First-principles data

1. Ag1 Au3 Sn3 (R-3): PET-MAD-S 1.6 (machine-learned potential) second-order elastic constant C44 8.87 GPa, Poisson's ratio from the Hill-averaged bulk and shear moduli 0.441, longitudinal sound speed in the polycrystalline material 2.678 km s⁻¹, speed of sound (shear waves, polycrystal) 0.870 km s⁻¹, θ_D from the mean sound velocity 102.6 K
2. Ru3 Ti2 Y1 (P4/mmm): MACE-MPA-0 (machine-learned potential) second-order elastic constant C44 46.32 GPa, Poisson's ratio from the Hill-averaged bulk and shear moduli 0.319, longitudinal sound speed in the polycrystalline material 5.546 km s⁻¹, speed of sound (shear waves, polycrystal) 2.858 km s⁻¹, θ_D from the mean sound velocity 375.4 K
3. Al4 Co2 Ni3 Ti1 (P4mm): PET-OMat-S (machine-learned potential) second-order elastic constant C44 106.5 GPa, Poisson's ratio from the Hill-averaged bulk and shear moduli 0.316
4. Ir3 Pt1 Rh3 (R-3): MACE-MPA-0 (machine-learned potential) second-order elastic constant C44 152.9 GPa, Poisson's ratio from the Hill-averaged bulk and shear moduli 0.287, longitudinal sound speed in the polycrystalline material 5.607 km s⁻¹, speed of sound (shear waves, polycrystal) 3.065 km s⁻¹, θ_D from the mean sound velocity 418.4 K
5. Sn4 Ti6 Y1 (R-3m): PET-OMat-S (machine-learned potential) second-order elastic constant C44 38.27 GPa, Poisson's ratio from the Hill-averaged bulk and shear moduli 0.323, longitudinal sound speed in the polycrystalline material 4.782 km s⁻¹, speed of sound (shear waves, polycrystal) 2.447 km s⁻¹, θ_D from the mean sound velocity 300.5 K
6. Co1 Ni2 Pd1 (P4/mmm): PET-OMat-S (machine-learned potential) second-order elastic constant C44 109.3 GPa, Poisson's ratio from the Hill-averaged bulk and shear moduli 0.308, longitudinal sound speed in the polycrystalline material 5.533 km s⁻¹, speed of sound (shear waves, polycrystal) 2.913 km s⁻¹, θ_D from the mean sound velocity 423.6 K
7. Cd2 O1 Se1 (I-42d): PBEsol second-order elastic constant C44 25.92 GPa, Poisson's ratio from the Hill-averaged bulk and shear moduli 0.407, longitudinal sound speed in the polycrystalline material 3.893 km s⁻¹, speed of sound (shear waves, polycrystal) 1.542 km s⁻¹, θ_D from the mean sound velocity 187.5 K
8. Al1 Ta1 Ti1 (P6_3/mmc): EAM (force field) second-order elastic constant C44 12.13 GPa, Poisson's ratio from the Hill-averaged bulk and shear moduli 0.391, longitudinal sound speed in the polycrystalline material 4.369 km s⁻¹, speed of sound (shear waves, polycrystal) 1.848 km s⁻¹, θ_D from the mean sound velocity 236.4 K
9. Li1 Rh1 S2 (P-3m1): rev-vdW-DF2 second-order elastic constant C44 34.35 GPa, Poisson's ratio from the Hill-averaged bulk and shear moduli 0.268, longitudinal sound speed in the polycrystalline material 5.298 km s⁻¹, speed of sound (shear waves, polycrystal) 2.981 km s⁻¹, θ_D from the mean sound velocity 395.4 K
10. Nb8 Ru1 (I4/mmm): PET-OMat-S (machine-learned potential) second-order elastic constant C44 24.50 GPa, Poisson's ratio from the Hill-averaged bulk and shear moduli 0.406, longitudinal sound speed in the polycrystalline material 5.197 km s⁻¹, speed of sound (shear waves, polycrystal) 2.070 km s⁻¹, θ_D from the mean sound velocity 267.6 K
11. MgCd2SSe2 (P3m1): PET-OMat-S (machine-learned potential) second-order elastic constant C44 31.16 GPa, Poisson's ratio from the Hill-averaged bulk and shear moduli 0.281, longitudinal sound speed in the polycrystalline material 4.378 km s⁻¹, speed of sound (shear waves, polycrystal) 2.416 km s⁻¹, θ_D from the mean sound velocity 286.8 K
12. V4ZnGeC2 (P-6m2): PET-OMAD-S (machine-learned potential) second-order elastic constant C44 115.0 GPa, Poisson's ratio from the Hill-averaged bulk and shear moduli 0.259, longitudinal sound speed in the polycrystalline material 6.679 km s⁻¹, speed of sound (shear waves, polycrystal) 3.811 km s⁻¹, θ_D from the mean sound velocity 558.0 K
13. Co5 Cu1 Ga4 (P4/mmm): MACE-MPA-0 (machine-learned potential) second-order elastic constant C44 112.4 GPa, Poisson's ratio from the Hill-averaged bulk and shear moduli 0.318, longitudinal sound speed in the polycrystalline material 5.590 km s⁻¹, speed of sound (shear waves, polycrystal) 2.888 km s⁻¹, θ_D from the mean sound velocity 421.9 K
14. ordered Sr0.375Ca0.625 (R-3m): MACE-MPA-0 (machine-learned potential) second-order elastic constant C44 4.51 GPa, Poisson's ratio from the Hill-averaged bulk and shear moduli 0.349, longitudinal sound speed in the polycrystalline material 3.265 km s⁻¹, speed of sound (shear waves, polycrystal) 1.574 km s⁻¹, θ_D from the mean sound velocity 145.9 K
15. Fe7InN2 (Fm-3m): r²SCAN second-order elastic constant C44 70.14 GPa, largest single-site spin moment (m_max) 3.177 μB, Poisson's ratio from the Hill-averaged bulk and shear moduli 0.317, longitudinal sound speed in the polycrystalline material 6.192 km s⁻¹, speed of sound (shear waves, polycrystal) 3.206 km s⁻¹, θ_D from the mean sound velocity 474.8 K
16. Fe2 Mg1 Mn1 N1 (P4/mmm): PET-OMat-S (machine-learned potential) second-order elastic constant C44 57.35 GPa, Poisson's ratio from the Hill-averaged bulk and shear moduli 0.085, longitudinal sound speed in the polycrystalline material 4.832 km s⁻¹, speed of sound (shear waves, polycrystal) 3.254 km s⁻¹, θ_D from the mean sound velocity 473.1 K
17. Ag1 Pd2 W1 (P4/mmm): EAM (force field) second-order elastic constant C44 49.08 GPa, Poisson's ratio from the Hill-averaged bulk and shear moduli 0.381
18. Ca1 Ge2 La1 Ni4 (P-6m2): PET-OMat-S (machine-learned potential) second-order elastic constant C44 18.23 GPa, Poisson's ratio from the Hill-averaged bulk and shear moduli 0.318, longitudinal sound speed in the polycrystalline material 4.423 km s⁻¹, speed of sound (shear waves, polycrystal) 2.286 km s⁻¹, θ_D from the mean sound velocity 291.0 K
19. stannite-type Ag2ZnSnS4: vdW-DF-cx second-order elastic constant C44 22.64 GPa, Poisson's ratio from the Hill-averaged bulk and shear moduli 0.382, longitudinal sound speed in the polycrystalline material 4.211 km s⁻¹, speed of sound (shear waves, polycrystal) 1.843 km s⁻¹, θ_D from the mean sound velocity 217.7 K
20. C2 Ga2 Mo1 Ta3 (P3m1): PET-MAD-S 1.6 (machine-learned potential) second-order elastic constant C44 113.9 GPa, Poisson's ratio from the Hill-averaged bulk and shear moduli 0.286, longitudinal sound speed in the polycrystalline material 4.907 km s⁻¹, speed of sound (shear waves, polycrystal) 2.684 km s⁻¹, θ_D from the mean sound velocity 370.4 K
21. Al4 In1 N2 P3 (R3m): SevenNet-l3i5 (machine-learned potential) second-order elastic constant C44 30.23 GPa, Poisson's ratio from the Hill-averaged bulk and shear moduli 0.361, theoretical Vickers hardness (H_v, empirical model) 4.056 GPa, longitudinal sound speed in the polycrystalline material 6.140 km s⁻¹, speed of sound (shear waves, polycrystal) 2.861 km s⁻¹, θ_D from the mean sound velocity 370.2 K
22. PtAg3 (R-3m): EAM (force field) second-order elastic constant C44 31.03 GPa, Poisson's ratio from the Hill-averaged bulk and shear moduli 0.356, longitudinal sound speed in the polycrystalline material 3.697 km s⁻¹, speed of sound (shear waves, polycrystal) 1.748 km s⁻¹, θ_D from the mean sound velocity 232.0 K
23. Al3 Ca2 Rh1 (P6_3/mmc): PET-OMat-S (machine-learned potential) second-order elastic constant C44 48.40 GPa, Poisson's ratio from the Hill-averaged bulk and shear moduli 0.240, longitudinal sound speed in the polycrystalline material 5.816 km s⁻¹, speed of sound (shear waves, polycrystal) 3.402 km s⁻¹, θ_D from the mean sound velocity 413.8 K
24. Co4Pd2Ni (R3m): EAM (force field) second-order elastic constant C44 55.92 GPa, Poisson's ratio from the Hill-averaged bulk and shear moduli 0.344, longitudinal sound speed in the polycrystalline material 5.102 km s⁻¹, speed of sound (shear waves, polycrystal) 2.486 km s⁻¹, θ_D from the mean sound velocity 359.7 K